Simulation summary

| crystal | symmetry | system | method | remark | result |
|---|---|---|---|---|---|
| amorphous In-Ga-O with In:Ga = 1:5 | - | Ga atom (bonded to 5 O; 3.22 Å from the defect) at interstitial H (charge -1; as a hydroxyl; nearest metals Ga at 2.6 Å, In at 2.7 Å, Ga at 2.8 Å, Ga at 3.1 Å and Ga at 3.2 Å) | HSE06 on r2SCAN geometries | such values missed their lab check; a learned potential made the glass; metals trap two of the electrons, and in HSE06 such forms are almost never as stable as charge +1; includes a lasting rearrangement of the glass | ⁷¹Ga quadrupolar coupling constant C_Q 15.2 MHz |
| Rh(100) with adsorbed cyclo-C(CHCH3)CH(O)CHCHCH | - | - | r2SCAN+rVV10//rev-vdW-DF2 | the same calculation in rev-vdW-DF2 missed its lab check | formation energy relative to CH4(g), H2O(g) and H2(g) 6.14 eV |
| aqueous cleavage of the Si-N bond of Si(SiH3)2(NH2)-NHSiH3 (a cluster model of silicon-rich nitride) by HF with H3O⁺ | - | 3 more waters included explicitly, 1 mol dm⁻³ etchant with its components already associated, proceeds associatively | LC-ωPBE-D3(BJ)/SMD//B3LYP-D4 | this method missed its lab check; the change with temperature is unreliable; probably overstates the barrier, as another protonated group would leave first; rough, as its top isn't a saddle; ωB97M-V's Si-N barriers are far below those from measured etch rates | log10(k_Eyring/s⁻¹) per bond at 80 °C with 1 mol/L pre-associated etchant 9.1 |
| diffusion of the Si vacancy along the (112)[1-10] symmetric tilt grain boundary in C11b WSi2 | - | - | r²SCAN | not checked against measurements | migration barrier Em, [1-10] direction 1.31 eV; migration barrier Em, [11-1] direction 2.12 eV; lowest activation energy for migration along the boundary minus that in the bulk 0.63 eV; migration barrier in the easiest direction minus the bulk's, plus the segregation energy -0.64 eV |
| the reaction Mo((CH3)3CN)2(N(CH3)2)* → Mo((CH3)3CN)(N(CH3)2)* + (CH3)3CN* on Mo/Si-terminated tetragonal MoSi2(110) | - | - | rev-vdW-DF2 | this method missed its lab check; the saddle has no imaginary mode on a rigid slab | forward barrier Ea,fwd, referenced to the adsorbed reactant 0.69 eV |
| free-standing 2H-MoSe2 monolayer with an adsorbed Mg atom | - | - | HSE06 | - | most positive stable charge state 1 e; most negative stable charge state 0.00 e |
| nitrided SiO2 on the (0001) and (000-1) faces of 4H-SiC | - | Si atom (bonded to 3 O at 1.61 to 1.63 Å and 1 Si at 2.36 Å; 1.2 Å from the defect's centre; 4.2 Å into the amorphous SiO2 from the interface at the C face (000-1) of 4H-SiC) at an O vacancy (charge 0; 3.4 Å into the amorphous SiO2 from the interface at the C face (000-1) of 4H-SiC) in a stack | HSE06 ΔSCF | atoms' shifts narrowly missed their lab check; one small model of the interface; the frozen core made Si's shifts 12% too large in test molecules | Si 2p core-level shift relative to the same atom in the defect-free structure -0.49 eV |
| reaction Ni(EtCp)* + H* → Ni* + EtCpH* on Ni/Si-terminated NiSi(010) (axes b < a < c) | - | EtCpH: 1-ethylcyclopentadiene | r2SCAN+rVV10//rev-vdW-DF2 | this method puts whole depositions too far uphill | energy of reaction with all species adsorbed separately -0.29 eV |
| RuSi | Pm-3m | in shear on (123) along [11-1], other stresses relaxed | r²SCAN | past the first instability in r2SCAN | Ru-Si bond length (most elongated bond of this type) under a shear strain of 14% 2.749 Å; Ru-Si bond length (most elongated bond of this type) under a shear strain of 17.5% 2.821 Å; Ru-Si bond length (most elongated bond of this type) under a shear strain of 21% 2.895 Å; Ru-Si bond length (most elongated bond of this type) under a shear strain of 24.5% 2.972 Å; Ru-Si bond length (most elongated bond of this type) under a shear strain of 28% 3.045 Å |
| Si2CN4 | Aea2 | interstitial Pt, with the pure elements as reservoirs | HSE06 | a lower state may be missing; a hybrid suits this metal reservoir poorly; not checked against measurements | formation energy with the Fermi level at midgap 3.02 eV; thermodynamically stable charge state at EF = E_VBM + Eg/2 0.00 e; formation energy at the VBM for charge state +2 -0.61 eV; formation energy at the VBM for charge state 0 3.02 eV; formation energy at the VBM for charge state -1 6.79 eV; formation energy at the VBM for charge state -2 10.62 eV |
| *BH3 → *BH2 + *H on Ir(211) predosed with fluorine to 14.6 atoms nm⁻² | - | in-plane cell area 1.09 nm² | r2SCAN+rVV10//rev-vdW-DF2 | the same calculation in rev-vdW-DF2 missed its lab check on clean surfaces' barriers; the layer has a lower arrangement that the search missed; the barrier may be far too high, as the path may not begin at the reactant's lowest pose; the saddle has no imaginary mode on a rigid slab; the layer rearranges into a higher form than its reference, and a lower one may exist; any barrier to entering the layer is left out; the saddle is mainly another motion than the bond's breaking | TS energy vs. gas-phase reactant -1.98 eV |
| perovskite cell of 8 SrTiO3 units with co-substitution of 6 Sr by Ca and 6 Ti by Hf | - | one SQS supercell relaxed to zero stress, P1 symmetry, pseudocubic a ≤ b ≤ c | PBEsol | not checked against measurements | cell parameter a 3.950 Å; b 3.956 Å; unit-cell edge length c 3.983 Å; volume per f.u. 62.23 Å³ |